Compound  Symmetry  Case  Theory  Remark  Result
Pb3GeS2Te2  P4/mmm  -  DFT-PBE  -  mean atomic volume 29.8 A^3/atom
GaAlPSb  P3m1  -  DFT-PBE  -  mean atomic volume 25.6 A^3/atom
SnZnCu2S3Se  P1  +2.4% strain applied along the [010] axis  PBE0  -  calculated Eg^dir 1.841 eV
HgO  P3221  -  DFT-r2SCAN  doubtful: it includes the strain energy of another functional's geometry  E − E(Pnma) 3.23 meV atom⁻¹
ScSbI6  -  ultrathin sheet  DFT-HSE06  -  calculated Eg^dir 3.092 eV
WC-type molybdenum mononitride  P-6m2  (10-10) plane strained biaxially by -2%  SevenNet-0 (machine-learned potential)  without LO-TO splitting  highest-frequency Γ mode without LO–TO splitting 413 1/cm
Ag3In2CoO6  C2/m  -  PET-OMAD-S (machine-learned potential)  -  Voigt–Reuss–Hill shear modulus 36.69 GPa; Young's modulus (Voigt–Reuss–Hill average) 100.8 GPa; Poisson's ratio (Hill) 0.373; longitudinal sound velocity vl (polycrystalline) 4.949 km/s; transverse sound velocity vt of the polycrystalline aggregate 2.225 km/s; Debye temperature ΘD from the average sound velocity 316.0 K
gadolinium sesquioxide  P6/mmm  -  r2SCAN+rVV10  -  largest local spin magnetic moment μ_spin 6.759 μB
ZrSeTe  -  ultrathin sheet, isotropic in-plane strain of -1%  DFT-PBE  -  mean nearest-neighbour (NN) spacing 2.760 Å; out-of-plane distance between the outermost atoms 3.405 Å; shortest Zr nearest-neighbour distance 2.679 Å; largest Zr–ligand distance in the first coordination shell 2.922 Å
gallium monosulfide  -  ultrathin sheet, uniaxially strained in-plane by +1%, normal to a shortest lattice vector  PBE+D3(BJ)  -  E_vac − E_VBM 6.23 eV
AuCu2AsSe3S  Cm  +3% uniaxial strain along [001]  DFT-PBE  -  density of states N(E) averaged over approximately EF ± 0.2 eV 0.572 states/eV per atom; E_strained − E_unstrained 1.533 meV atom⁻¹; σ_uniaxial (tensile > 0) 0.734 GPa
Ni2SbBr  P-6m2  -  DFT-HSE06  -  calculated Eg 0.00 eV
NaLaOS  P4/nmm  -  revPBE  -  average electron effective mass 0.41 m_e
ordered Sn0.2Si0.8C  P3m1  -  DFT-r2SCAN  -  mean atomic volume 11.4 A^3/atom
MgBe3O4  Pm  -  DFT (LDA)  without LO-TO splitting  highest-frequency Γ mode without LO–TO splitting 934 1/cm
TiS  P63/mmc  -  DFT-r2SCAN  -  density of states N(E) averaged over approximately EF ± 0.4 eV 0.534 states/eV per atom